DFT results

- C7H9N (space group C2/c, #15): r²SCAN+rVV10 b-axis hole effective mass 1.9 m0, hole effective mass mh* at 7° from the (100) normal 2.6 m0, effective hole mass along a direction tilted 7° from the c axis 41 m0
- SrBiO5As (space group P-1, #2): r2SCAN hole effective mass along a direction 10° from [1−11] 1.2 m0, hole effective mass along a direction 21° from [011] 1.5 m0, hole effective mass mh* at 18° from the (100) normal 4.5 m0
- IrRb2Cl2F4 (space group C2/m, #12): r2SCAN a-axis hole effective mass 3.4 m0, b-axis hole effective mass 8.9 m0
- C16H20INO2 (space group P-1, #2): r²SCAN+rVV10 a-axis hole effective mass 2.1 m0